DFT results

* Ba2CuAg3O4 (space group C2/m): r²SCANh theoretical minimum direct band gap 2.783 eV